Calculated properties

Ir (Fm-3m), free-standing 1.09 nm thick (110) film, thickness: 8 atomic layers, top-side adsorbate: ordered O at 9.5 atoms/nm², temperature: 300 K, transport direction: [001]
functional: DFT-r2SCAN
remark: not checked against measurements
G_ball/W: 14.9 G₀/nm
ballistic electrical conductance divided by cross-section area: 1.06 ×10¹⁵ S/m²
area-normalized ballistic conductance relative to bulk: 0.524
conductivity ratio σ/σ_bulk assuming equal, constant relaxation times: 0.234

Mo (Im-3m), free-standing 1.12 nm thick (110) film, 5 atomic layers, with 7.1 H atoms/nm² adsorbed in an ordered layer on the top face, 300 K, current along [1-1-1]
functional: DFT-r2SCAN
remark: not checked against measurements
Sharvin conductance per unit width with E_F shifted by -0.2 eV: 15.3 G₀/nm
Sharvin conductance per unit width with E_F shifted by -0.1 eV: 15.8 G₀/nm
Sharvin conductance per unit width with E_F shifted by +0.1 eV: 17.9 G₀/nm
Sharvin conductance per unit width with E_F shifted by +0.2 eV: 19.5 G₀/nm

Rh (Fm-3m), free-standing 2.29 nm thick (110) film, 17 monolayers, 300 K, transport along [001]
functional: PBEsol + non-self-consistent spin-orbit coupling on rescaled r2SCAN geometries
remark: not checked against measurements; functionals differ widely on its moments
Sharvin conductance per unit width with E_F shifted by -0.2 eV: 35.9 G₀/nm
Sharvin conductance per unit width with E_F shifted by -0.1 eV: 37.7 G₀/nm
Sharvin conductance per unit width with E_F shifted by +0.1 eV: 41.4 G₀/nm
Sharvin conductance per unit width with E_F shifted by +0.2 eV: 43.5 G₀/nm

PtAl (P2₁3), free-standing 1.71 nm thick (100) film, 14 atomic layers, both surfaces Al/Pt-terminated and cut 0.92 Å above the next Al/Pt plane, T = 300 K, transport along the lower-conductivity in-plane <100> direction
functional: PBEsol + non-self-consistent spin-orbit coupling on rescaled r2SCAN geometries
remark: not checked against measurements
Sharvin conductance per unit width with E_F shifted by -0.2 eV: 4.85 G₀/nm
Sharvin conductance per unit width with E_F shifted by -0.1 eV: 4.24 G₀/nm
Sharvin conductance per unit width with E_F shifted by +0.1 eV: 5.33 G₀/nm
Sharvin conductance per unit width with E_F shifted by +0.2 eV: 6.10 G₀/nm